DFT results

F-terminated m-HfO2(-111) (18.3 F nm⁻²), P atom (bonded to 3 H, and to Hf of the surface) of intact adsorbed PH3, coverage 0.76 per nm²
functional: HSE06 ΔSCF on r²SCAN+rVV10 geometries
remark: not checked against measurements; the surface is metastable, as it has a lower form; a bond of the surface opens
core-level P 2p3/2 binding-energy shift (relative to P bonded to 3 H in gaseous PH3): 0.51 eV

pristine CoSi2(111) terminated by a complete Si–Co–Si triple layer, P atom (bonded to 3 Si and Co of the surface) of reacted PCl3 (split into P (on Co and Si), 2 × Cl (on Si) and Cl (on Co and Si)), coverage 0.91 per nm²
functional: RPBE ΔSCF on r²SCAN+rVV10 geometries
remark: not checked against measurements; other products may be lower
core-level P 2p3/2 binding-energy shift (relative to P bonded to 3 Cl in gaseous PCl3, after adding the adsorbate-free surface's work function): -5.26 eV

clean Cu(111) surface, P atom (bonded to 3 N, and to Cu of the surface) of intact adsorbed P(NMe2)3, coverage 1.14 per nm²
functional: PBEsol ΔSCF on r²SCAN+rVV10 geometries
remark: not checked against measurements
core-level P 2p3/2 binding-energy shift (relative to P bonded to 3 N in gaseous P(NMe2)3, after adding the adsorbate-free surface's work function): 0.49 eV

hydroxylated w-ZnO(0001) with a bridging OH coverage of 5.6 nm⁻², P atom (bonded to 3 H, and to Zn of the surface) of intact adsorbed PH3, coverage 0.92 per nm²
functional: PBEsol ΔSCF on r²SCAN+rVV10 geometries
remark: not checked against measurements; the slab has an unscreened polarization field; a bond of the surface opens
core-level P 2p3/2 binding-energy shift (relative to P bonded to 3 H in gaseous PH3): -1.97 eV

bare GaN(10-10), P atom (bonded to 3 H, and to Ga of the surface) of intact adsorbed PH3, coverage 1.01 per nm²
functional: r²SCAN ΔSCF on r²SCAN+rVV10 geometries
remark: not checked against measurements
core-level P 2p3/2 binding-energy shift (relative to P bonded to 3 H in gaseous PH3): -0.20 eV
initial-state part of the P 2p3/2 shift (relative to P bonded to 3 H in gaseous PH3): 1.96 eV
final-state (screening) part of the P 2p3/2 shift (relative to P bonded to 3 H in gaseous PH3): -2.16 eV